HSE06 on r²SCAN geometries (VASP) run on SiC in #186, Zr on Si's site at the single Shockley stacking fault (3,1) on (0001), 4H stacking, Zhdanov numbers ordered toward the Si-polar face, net charge 0, vs. its bulk k site (remark: not checked against measurements) finished: site energy at 0.9 Å from the fault center toward the anion face (cubic stacking) = 0.233 eV, relative energy of the site with local hexagonal stacking 1.6 Å from the fault midplane on the cation-face side = 0.216 eV, relative energy of the site with local hexagonal stacking 4.1 Å from the fault midplane on the cation-face side = -0.011 eV